microcline (KAlSi3O8): calculated and measured properties

Debye temperature: calculated: r²SCAN, from the elastic constants 457 K; DFT (r2SCAN) 480 K | measured: 551 K (microcline, from elastic constants)
Formation energy: calculated: r²SCAN0 -3.115 eV/atom; DFT (PBEsol) -2.861 eV/atom; DFT (r2SCAN) -3.047 eV/atom; hybrid DFT (HSE06) -2.936 eV/atom | measured: -3971 kJ/mol, or -3.1662 eV/atom (formation enthalpy, maximum microcline, 298 K); -3970.8 kJ/mol, or -3.1657 eV/atom (formation enthalpy, microcline, 298.15 K); -3971.4 kJ/mol, or -3.1662 eV/atom (formation enthalpy, maximum microcline, 298.15 K)
Cohesive energy: calculated: diffusion Monte Carlo on cohesion (with LDA's fixed nodes) 6.29 eV/atom; DFT (r2SCAN) 6.21 eV/atom | measured: 5.8108 eV per atom (microcline, atomization enthalpy at 298 K, thermochemical enthalpies)
Longitudinal speed of sound: calculated: r²SCAN, from the elastic constants 6.44 km/s; DFT (r2SCAN) 6.44 km/s | measured: 5.7 km/s (microcline, mean value for mineral); 6000 m/s, or 6 km/s (microcline, isotropic average, natural mineral)